Simulation summary

Task: estimate the WC result for Rh2AuIn in P4/mmm.
Answer: DOS near E$_{F}$ (about ±0.4 eV) 0.867 states/eV per atom

Q: What does SevenNet-0 (machine-learned potential) give for Cs2Rb2Na8As3P in Fmm2 (remark: doubtful: it relaxed to a cell whose proportions differ from the given one's by over 8%)?
A: The G$_{H}$ is 7.95 GPa, the aggregate Young's modulus Y (VRH) is 19.56 GPa, the maximum zone-centre vibrational frequency of the computational cell is 195.2 cm⁻¹, the energy relative to the composition-weighted average of CsRbNa$_{4}$As$_{2}$ and CsRbNa$_{4}$P$_{2}$ in their Pmm2 forms is 0.592 meV atom⁻¹, the Poisson's ratio (Voigt–Reuss–Hill average) is 0.231 and the polycrystalline longitudinal sound velocity is 2.918 km s⁻¹.

Task: estimate the vdW-DF2 result for Cu$_{2}$HfP$_{2}$ in P$\bar{3}$m1, trigonal (remark: doubtful: it includes the strain energy of another functional's geometry).
Answer: E$_{f}$ -0.4 eV atom⁻¹

Q: What does HSE give for the (11-20) surface of Ag2GaAl4 in R-3m (4.5 Å film)?
A: The theoretical band-gap energy is 0.0 eV.

Q: What does HSE give for Li$_{4}$BaBi$_{2}$ in R$\bar{3}$m, rhombohedral?
A: The electron effective mass m* is 0.36 m₀.

Q: What does LDA give for a (010)-oriented CaHOF surface in Pmn2$_{1}$, orthorhombic (11.1-Å-thick slab)?
A: The E$_{surf}$ is 0.6 J/m^2.

Q: What does MACE-MPA-0 (machine-learned potential) give for MnFe$_{3}$Ni$_{2}$ in C2/m, monoclinic?
A: The G$_{H}$ is 86.61 GPa, the aggregate Young's modulus Y (VRH) is 218.3 GPa, the Poisson's ratio (Voigt–Reuss–Hill average) is 0.260, the polycrystalline longitudinal sound velocity is 5.679 km s⁻¹, the transverse acoustic velocity v$_{T}$ in polycrystalline form is 3.233 km s⁻¹ and the Debye temperature derived from elastic moduli is 476.1 K.

Q: What does GGA-PBEsol give for CoNi$_{3}$Cu$_{10}$ in C2, monoclinic?
A: The net magnetic moment μ is 0.1 μB/atom.